First-principles data

Task: estimate the r²SCAN result for a 2D form of ordered MoS1.5Se0.5 (remark: doubtful).
Answer: valence band maximum below the vacuum level 6.1 eV

Task: estimate the LDA result for a 2D form of indium gallium selenide (InGaSe3) (in-plane uniaxial ε = -2%, ⊥ shortest lattice translation) (remark: doubtful).
Answer: valence band maximum below the vacuum level 6.3 eV

Task: estimate the LDA result for a 2D form of BSb (+2% equibiaxial in-plane strain).
Answer: valence band maximum below the vacuum level 4.8 eV

Task: estimate the LDA result for a 2D form of zirconium selenide (ZrSe2).
Answer: valence band maximum below the vacuum level 5.7 eV

Task: estimate the PBE result for a 2D form of GeSe.
Answer: valence band maximum below the vacuum level 4.5 eV

Task: estimate the r²SCAN result for a 2D form of molybdenum telluride (MoTe2).
Answer: valence band maximum below the vacuum level 5.1 eV

Q: What does AM05 give for a 2D form of lead zinc telluride (PbZnTe2) (remark: doubtful)?
A: The valence band maximum below the vacuum level is 5.4 eV.

Q: What does PBE give for a 2D form of titanium tin sulfide (TiSnS4) (in the unit cell of HfSnS4)?
A: The valence band maximum below the vacuum level is 6.5 eV.

Task: estimate the HSE06@PBE result for a 2D form of GeS (ΔL/L0 = +1.6% along the in-plane direction orthogonal to a shortest lattice vector, other dimensions clamped).
Answer: valence band maximum below the vacuum level 5.0 eV

Task: estimate the HSE06 result for a 2D form of indium selenide (InSe).
Answer: valence band maximum below the vacuum level 6.5 eV

Q: What does r²SCAN give for a 2D form of ordered PtS0.5Se1.5 (remark: doubtful)?
A: The valence band maximum below the vacuum level is 6.0 eV.

Task: estimate the r²SCAN result for a sheet of BiSbI6.
Answer: valence band maximum below the vacuum level 6.4 eV

Task: estimate the LAK result for a 2D form of GeBi2Te4 (remark: doubtful).
Answer: valence band maximum below the vacuum level 5.2 eV

Q: What does r2SCAN+rVV10 give for a sheet of GaTe (+1% biaxial strain in its plane)?
A: The valence band maximum below the vacuum level is 5.5 eV.

Task: estimate the r²SCAN result for a 2D form of tin platinum selenide (SnPtSe4) (+2% equibiaxial in-plane strain).
Answer: valence band maximum below the vacuum level 5.9 eV

Task: estimate the PBE result for a 2D form of chromium chloride (CrCl3).
Answer: valence band maximum below the vacuum level 6.9 eV

Q: What does LAK give for a 2D form of hafnium zirconium titanium sulfide (Hf2ZrTiS8)?
A: The valence band maximum below the vacuum level is 6.7 eV.

Task: estimate the PBE result for a sheet of GaN.
Answer: valence band maximum below the vacuum level 5.3 eV

Task: estimate the HSE06@PBE result for a 2D form of Al3Se2S.
Answer: valence band maximum below the vacuum level 6.4 eV

Q: What does PBE give for a 2D form of GeSb2Te4 (uniaxial strain εxx = -1%, x ∥ shortest lattice vector)?
A: The valence band maximum below the vacuum level is 4.9 eV.

Task: estimate the PW91 result for a 2D form of PtSSe (-2% equibiaxial in-plane strain) (remark: doubtful).
Answer: valence band maximum below the vacuum level 6.3 eV

Task: estimate the PBEsol result for a 2D form of lead oxide (PbO) (in-plane uniaxial ε = -1.5%, ⊥ shortest lattice translation).
Answer: valence band maximum below the vacuum level 4.7 eV

Task: estimate the PBEsol result for a 2D form of bismuth sulfide (Bi2S3) (+2% equibiaxial in-plane strain).
Answer: valence band maximum below the vacuum level 6.5 eV

Task: estimate the HSEsol result for a 2D form of hafnium sulfide (HfS2) (uniaxial strain εxx = -2%, x ∥ shortest lattice vector).
Answer: valence band maximum below the vacuum level 6.9 eV